Simulation summary

A neutral Pt antisite on the Hf site (PtHf) (site 1 of 2) in Hf₃FePt₁₂ (#123) (32-atom simulation cell) was studied in GGA-PBEsol (remark: doubtful), where its total spin magnetic moment of the cell equals 9.581 Bohr magnetons. A neutral Ni antisite on the Sc site (NiSc) in ScIr₂NiB (#123) (30-atom simulation cell) was studied in r²SCAN, where its total spin magnetic moment of the cell equals 2.522 Bohr magnetons and its maximum local spin moment equals 1.439 Bohr magnetons. Within r²SCAN, As substituting for O (next to 1 V) in ZrV2O7 (Pa-3) (1 in 28) is found to have a total spin magnetic moment of the cell of 1 Bohr magnetons and a maximum local spin moment of 0.390 Bohr magnetons. Se-site Bi (BiSe) in MgCd₂SSe₂ (#44) (on 1 of 10 sublattice sites) was studied in DFT-LDA, where its total spin magnetic moment of the cell equals 0.996 Bohr magnetons and its maximum local spin moment equals 0.529 Bohr magnetons. Within DFT-LDA, a neutral missing Mn atom (VMn) in KMnCl₃ (potassium manganese chloride) (#2) (30-atom simulation cell) is found to have a total spin magnetic moment of the cell of 3 Bohr magnetons and a maximum local spin moment of 4.498 Bohr magnetons. Within DFT-LDA, Sr-site Bi (BiSr) (6-fold site) in Sr₃SiO₅ (tristrontium silicate) (#130) (on 1 of 12 sublattice sites) is found to have a total spin magnetic moment of the cell of 1 Bohr magnetons and a maximum local spin moment of 0.521 Bohr magnetons. A neutral missing Cs atom (VCs) (site 3 of 3) in Cs₃RbCd₂Pb₂ (#6) (32-atom simulation cell) was studied in r²SCAN, where its total spin magnetic moment of the cell equals 1 Bohr magnetons and its maximum local spin moment equals 0.086 Bohr magnetons. Within TM, Br-site Se (SeBr) in CsO₃Br (#160) (on 1 of 9 sublattice sites) is found to have a total spin magnetic moment of the cell of 1 Bohr magnetons and a maximum local spin moment of 0.188 Bohr magnetons. Within TASK, Sc-site Mn (MnSc) in hexagonal delafossite ScCuO₂ (on 1 of 8 sublattice sites) is found to have a total spin magnetic moment of the cell of 4 Bohr magnetons and a maximum local spin moment of 4.093 Bohr magnetons. Within r²SCAN+rVV10, Co-site Fe (FeCo) in HCoOCl (#186) (5.56% Fe doping) is found to have a total spin magnetic moment of the cell of 55 Bohr magnetons and a maximum local spin moment of 3.611 Bohr magnetons. Within GGA-PBEsol, Cl-site Se (SeCl) (next to 3 K, 1 Rb and 2 Tl) in RbK₂TlCl₄ (#10) (on 1 of 16 sublattice sites) is found to have a total spin magnetic moment of the cell of 1 Bohr magnetons and a maximum local spin moment of 0.431 Bohr magnetons. A neutral I vacancy (site 2 of 2) in Sr4GeSeI2 (P2/m) (32-atom cell) was studied in r²SCAN, where its total spin magnetic moment of the cell equals 1 Bohr magnetons and its maximum local spin moment equals 0.033 Bohr magnetons. Within r²SCAN-L, a neutral missing F atom (VF) in alpha-gallium fluoride (32-atom simulation cell) is found to have a total spin magnetic moment of the cell of 1 Bohr magnetons and a maximum local spin moment of 0.171 Bohr magnetons. Within MS2, Cu-site Re (ReCu) in wurtz-stannite MgCu₂SiS₄ (on 1 of 8 sublattice sites) is found to have a total spin magnetic moment of the cell of 2 Bohr magnetons. Te-site Br (BrTe) (site 2 of 2) in WMoS₂Te₂ (#164) (6.25% Br doping) was studied in HSE (remark: doubtful), where its total spin magnetic moment of the cell equals 0.500 Bohr magnetons and its maximum local spin moment equals 0.134 Bohr magnetons. A neutral missing P atom (VP) (site 1 of 4) in InAl₆P₄As₃ (#160) (42-atom simulation cell) was studied in r²SCAN, where its total spin magnetic moment of the cell equals 1 Bohr magnetons and its maximum local spin moment equals 0.101 Bohr magnetons. Nb-site Lu (LuNb) in B-niobium pentoxide (#15) (on 1 of 8 sublattice sites) was studied in DFT-LDA, where its total spin magnetic moment of the cell equals 1.998 Bohr magnetons and its maximum local spin moment equals 0.567 Bohr magnetons. Within B3PW91, Sn-site Pd (PdSn) in stannite silver zinc tin sulfide (on 1 of 4 sublattice sites) (remark: doubtful) is found to have a total spin magnetic moment of the cell of 0.001 Bohr magnetons and a maximum local spin moment of 0.000 Bohr magnetons. Within GAM, Ba-site Na (NaBa) in Ba₂OsInO₆ (#225) (on 1 of 6 sublattice sites) (remark: not the ground state) is found to have a total spin magnetic moment of the cell of 7.999 Bohr magnetons and a maximum local spin moment of 1.866 Bohr magnetons. Li-site Co (CoLi) in LiCa₂NTe (#123) (on 1 of 6 sublattice sites) was studied in MS1, where its total spin magnetic moment of the cell equals 2.035 Bohr magnetons and its maximum local spin moment equals 1.822 Bohr magnetons. A neutral missing H atom (VH) in LiH₃N₃C₃O₃Cl (#160) (28-atom simulation cell) was studied in DFT-LDA, where its total spin magnetic moment of the cell equals 1 Bohr magnetons and its maximum local spin moment equals 0.247 Bohr magnetons. Within rVV10, Re substituting for Ge in alpha-GeSe (Pnma) (1 in 16) is found to have a total spin magnetic moment of the cell of 1 Bohr magnetons and a maximum local spin moment of 0.773 Bohr magnetons. A neutral Ga vacancy (site 5 of 5) in InGa5Sb6 (P3m1) (36-atom cell) was studied in GGA-PBEsol (remark: doubtful: the moment doesn't fit the electron count, so bands are partly filled on this k-mesh), where its total spin magnetic moment of the cell equals 0.556 Bohr magnetons and its maximum local spin moment equals 0.064 Bohr magnetons. Within r²SCAN, Co substituting for Cd in Cu2CdSiS4 (Pmn21) (1 in 4) is found to have a total spin magnetic moment of the cell of 3 Bohr magnetons and a maximum local spin moment of 2.356 Bohr magnetons. Within r²SCAN, a neutral O vacancy (next to 5 Mg and 1 V) in CaMg6VO8 (P4/mmm) (32-atom cell) is found to have a total spin magnetic moment of the cell of 6 Bohr magnetons and a maximum local spin moment of 2.368 Bohr magnetons. Cd-site Ru (RuCd) in chalcopyrite cadmium tin arsenide (on 1 of 8 sublattice sites) was studied in Hartree-Fock (remark: doubtful), where its total spin magnetic moment of the cell equals 0.000 Bohr magnetons and its maximum local spin moment equals 0.000 Bohr magnetons. Sn-site In (InSn) in SrSnF₆ (#148) (on 1 of 4 sublattice sites) was studied in r²SCAN, where its total spin magnetic moment of the cell equals 1 Bohr magnetons and its maximum local spin moment equals 0.156 Bohr magnetons. Within r²SCAN, Zn-site Li (LiZn) (site 1 of 3) in MgZnSSe (#8) (on 1 of 9 sublattice sites) (remark: doubtful) is found to have a total spin magnetic moment of the cell of 0.241 Bohr magnetons and a maximum local spin moment of 0.030 Bohr magnetons. Se-site As (AsSe) (next to 3 K, 2 Sr and 1 Th) in K₂SrThSe₄ (#10) (on 1 of 16 sublattice sites) was studied in r²SCAN+D4, where its total spin magnetic moment of the cell equals 1 Bohr magnetons and its maximum local spin moment equals 0.570 Bohr magnetons. Within r²SCAN-L, Al-site Cd (CdAl) in AgAuAl₂O₄ (#187) (on 1 of 8 sublattice sites) (remark: doubtful) is found to have a total spin magnetic moment of the cell of 0.001 Bohr magnetons and a maximum local spin moment of 0.000 Bohr magnetons. Within GGA-PBEsol, Ge-site Mg (MgGe) in rutile germanium dioxide (#136) (on 1 of 8 sublattice sites) (remark: doubtful: the moment doesn't fit the electron count, so bands are partly filled on this k-mesh) is found to have a total spin magnetic moment of the cell of 0.904 Bohr magnetons and a maximum local spin moment of 0.103 Bohr magnetons. Mg-site Au (AuMg) in MgHgZn₄Te₆ (#156) (on 1 of 4 sublattice sites) was studied in r²SCAN+rVV10 (remark: doubtful: the moment doesn't fit the electron count, so bands are partly filled on this k-mesh), where its total spin magnetic moment of the cell equals 0.517 Bohr magnetons and its maximum local spin moment equals 0.079 Bohr magnetons.